{"compound": "scandium indium lead iodide ScInPbI₆", "space_group": "P312", "method": "HSE06", "calculated band gap [eV]": 2.65}
{"compound": "ordered ScFe₂Si₀.₅Ge₀.₅C", "space_group": "Amm2", "method": "HSE06", "calculated band gap [eV]": 0.00}
{"compound": "yttrium manganese cobalt silicide Y₂Mn₃CoSi₄", "space_group": "P4̄m2", "method": "LDA", "remark": "doubtful: it includes the strain energy of another functional's geometry", "energy of formation [eV/atom]": -0.69}
{"compound": "GeCl₃F₃Si", "space_group": "C2/m", "system": "at 3 GPa", "method": "rVV10", "volume [Å³/atom]": 19.6}
{"compound": "indium oxide In₂O₃", "space_group": "Cmc2₁", "system": "+1.5% biaxial strain in the (001) plane", "method": "HSE06", "mean electron mass [m_e]": 0.30, "expt.": "unstrained In2O3 (Ia-3): electron mass 0.3 m_e (crystalline)"}
{"compound": "C6H16ClIN2Zn", "space_group": "C2/c", "system": "at 2 GPa", "method": "rVV10", "lowest optical phonon at the zone centre (negative if imaginary) [cm⁻¹]": 27.23}
{"compound": "barium calcium telluride Ba₂CaTe₃", "space_group": "P3̄m1", "method": "SevenNet-0+D3(BJ) (machine-learned potential)", "elastic constant C44 [GPa]": 23.76, "Poisson's ratio (Hill average)": 0.303, "longitudinal speed of sound in a polycrystal [km/s]": 3.340, "transverse speed of sound in a polycrystal [km/s]": 1.777, "elastic Debye temperature [K]": 175.6}
{"compound": "intermetallic Ti₅RuFe₄", "space_group": "P4/mmm", "method": "PBEsol", "lattice constant a [Å]": 2.946, "lattice constant c [Å]": 14.69, "density [g/cm³]": 7.343, "mean distance to the nearest neighbour [Å]": 2.543}